At the PBEsol ΔSCF on r2SCAN+rVV10 geometries level, a Mg atom (in C5H5MgO3; bonded to C, and to 3 O of the surface) of the adsorbed product of the step O-Mg(C5H5)* + O3 → O-Mg(C5H5O3)* (earlier: MgCp2 binds at O-H and loses Cp as CpH) on OH-terminated MgO(111) with a bridging OH density of 13.1 nm⁻² (surface concentration Γ = 1.09 nm⁻²) (remark: its lab check passed, but had no case like this; the product may have lower forms) shows a core-level Mg 2p3/2 binding-energy shift (relative to the substrate's own line) of 0.70 eV.